formula  system  functional  remark  shortest distance from the molecule's O to the surface's Ti [Å]  shortest distance from the molecule's C to the surface's Ti [Å]  height of the precursor's Mo above the undisturbed layer's top heavy atom [Å]  net Bader charge of the adsorbed molecule [e]
clean TiN(100)  Mo(CO)6 adsorbed on a full inhibitor layer of (dimethylamino)dimethyl(octyl)silane (bound by SiMe2(nOct)(NMe2) → SiC12H28N* + ½ H2; 1.1 per nm²), less one molecule per cell,, supercell area of 1.78 nm²  r²SCAN+rVV10  its electronic state is in doubt  2.12  2.11  -1.5  -1.43